An O atom (of a hydroxyl; neighbours Zn at 1.99 Å (which has 4 O), In at 2.19 Å (4 O); H at 0.968 Å; 0.97 Å from the defect) at interstitial H (charge -1; as a hydroxyl; nearest metals In at 2.6 Å, Zn at 2.6 Å, Ga at 3.0 Å, Ga at 3.0 Å and Ga at 3.1 Å) in low-density a-InGaZnO4 (ρ = 5.24 g/cm³) was studied in HSE06 on r²SCAN geometries (remark: such values missed their lab check; a learned potential made the glass; metals trap two of the electrons, and in HSE06 such forms are almost never as stable as charge +1), where its ¹⁷O quadrupole coupling C_Q (eQV_zz/h) equals -6.54 MHz and its EFG asymmetry parameter η equals 0.64.